crystal & space group & system & functional & remark & result & expt. \\
\hline
K$_3$InBr$_4$ & I4/mmm & - & DFT-PBEsol & without LO-TO splitting & highest optical phonon frequency at Γ 122 1/cm & - \\
Sr$_3$Ga$_3$N$_5$ & P-1 & neutral V$_\text{N}$ center (site 2 of 5), 44-atom host supercell & DFT-HSE06 & - & computed maximum gap around the Fermi energy 1.216 eV; computed energy gap between occupied and unoccupied states 0.680 eV; net spin magnetic moment per cell 1 μ_B; maximum atom-resolved spin moment 0.079 μ_B & - \\
TiPdAu2 & Pmmn & - & DFT-r2SCAN & - & V/N 16.2 Å³ per atom & - \\
ordered Mg$_{0.25}$Hg$_{0.75}$S$_{0.5}$Te$_{0.5}$ & Cm & - & DFT-PBEsol & - & V/N 29.3 Å³ per atom & - \\
Hf$_4$IrAs & P4/mcc & - & DFT (LDA) & - & near-Fermi-level density of states (DOS, window half-width ≈ 0.4 eV) 0.847 states/eV per atom & - \\
IrGa$_2$O$_6$ & - & thin (010)-oriented layer, slab thickness of about 10 Å, indexed in the ordered cell, O atoms nearest the surface replaced with S & DFT-PBEsol & - & average nearest-neighbor distance 1.972 Å; vertical distance between the top and bottom atoms 10.72 Å; nearest-neighbour distance from a substitution site to the rest of the slab 2.284 Å & - \\
CaYNi$_2$As$_2$ & P-3m1 & La$_\text{Ca}$ center, 1/4 substitution & HSE03 & - & near-Fermi-level density of states (DOS, window half-width ≈ 0.4 eV) 0.288 states/eV per atom & - \\
Ti$_5$Se$_4$ & I4/m & Cd$_\text{Ti}$ center (7-fold site), 1/15 substitution & DFT-r2SCAN & - & lattice parameter a 9.704 Å; unit cell dimension c 3.571 Å; mean dopant-site bond length (CN = 7) 2.788 Å; change in average atomic volume 2.657 % & - \\
wurtzite indium monoantimonide & - & - & MS2 & - & E$_{form}$ -0.07 eV per atom & InSb (F-43m): formation enthalpy = -30.5 kJ/mol (298.15 K) \\
Co2Ag3Cu3 & R-3m & Ni substituting for Cu (next to 6 Co and 6 Cu), 16.7% Ni & DFT-PBEsol & - & near-Fermi-level density of states (DOS, window half-width ≈ 0.4 eV) 0.740 states/eV per atom; spin polarisation near the Fermi level -59.08 %; maximum atom-resolved spin moment 1.754 μ_B & - \\
Hf$_3$Te$_2$ & I4/mmm & freestanding sheet, 2 layers thick & rVV10 & - & work function 4.17 eV & - \\
SrSnO$_3$ (strontium tin oxide) & Imma & - & DFT (LDA) & - & E$_{onset}$ (α = 10 μm⁻¹) 3.196 eV; power reflection coefficient at 589 nm 15.63 %; refractive index at 589 nm 2.308; imaginary part of the refractive index at 589 nm 0.006; refractive index at 193 nm 2.471; imaginary part of the refractive index at 193 nm 0.753 & - \\